formula, symmetry, method, remark, ω_max(Γ) [cm-1]
InSbSTe2, R3m, PET-OMat-S+D3(BJ) (machine-learned potential), without LO-TO splitting, 212
VWN2, P-6m2, PBE, without LO-TO splitting, 617
AgAlTe2, P3m1, PBEsol, without LO-TO splitting, 346
MnFePtNi, R3m, MACE-MPA-0 (machine-learned potential), not the ground state; without LO-TO splitting, 253
Sc2VN3, P-3m1, PBE, without LO-TO splitting, 614
Ni2Cu3, C2/m, PET-OMat-S (machine-learned potential), without LO-TO splitting, 252
CdSiCTe, R3m, PET-OMat-S (machine-learned potential), without LO-TO splitting, 863
Ga2Al2SiO8, C2/m, PBE, without LO-TO splitting, 842
Sn5ZnO6, Pm, SevenNet-l3i5+D3(BJ) (machine-learned potential), without LO-TO splitting, 478
IrNiSi2, Pmc2_1, PBE, without LO-TO splitting, 424
Ga3P3H2, R3m, PBE+D3(BJ), without LO-TO splitting, 2363
In3Ga2P2As3, R3m, PET-OMat-S (machine-learned potential), without LO-TO splitting, 316
Li2CoTiO4, C2/m, PBE, without LO-TO splitting, 581
CdInAlO4, R3m, MACE-MPA-0+D3(BJ) (machine-learned potential), without LO-TO splitting, 653
Zn3SSeTe, P3m1, Stillinger-Weber (force field), without LO-TO splitting, 422
BaCuGaP2, I-4m2, PET-OMAD-S (machine-learned potential), without LO-TO splitting, 299
GaAlNP, R3m, MACE-MPA-0 (machine-learned potential), without LO-TO splitting, 591
HfMoP2, Imm2, PET-MAD-S 1.6 (machine-learned potential), without LO-TO splitting, 372
Si3GeSn2, P3m1, PET-OMAD-S (machine-learned potential), without LO-TO splitting, 436
ThGaSi, I-4m2, MACE-MPA-0 (machine-learned potential), without LO-TO splitting, 396
Bi2InSbTe6, Cm, PET-OMAD-S+D3(BJ) (machine-learned potential), without LO-TO splitting, 153
InAlO3, Cc, SevenNet-0 (machine-learned potential), without LO-TO splitting, 769
In5P2As2Sb, Imm2, MACE-MPA-0+D3(BJ) (machine-learned potential), without LO-TO splitting, 315
WMoSSe3, Pmn21, r2SCAN+D3(BJ), without LO-TO splitting, 405
MnCoGe2, C2/m, MACE-MPA-0 (machine-learned potential), without LO-TO splitting, 251
RuNiGeSi, P2_1, PET-OMat-S (machine-learned potential), without LO-TO splitting, 358
YCuOTe, P3m1, MACE-MPA-0 (machine-learned potential), without LO-TO splitting, 291
InAuPdSn, P3m1, PBEsol, without LO-TO splitting, 194
Sc5GaN6, C2/m, PET-MAD-S 1.6+D3(BJ) (machine-learned potential), without LO-TO splitting, 673
RuNi2Si6, P-3m1, PET-OMat-S (machine-learned potential), without LO-TO splitting, 366
Zr3Ta2C5, R-3m, PET-OMAD-S (machine-learned potential), without LO-TO splitting, 670
RuRh5, C2/m, PET-OMat-S (machine-learned potential), without LO-TO splitting, 234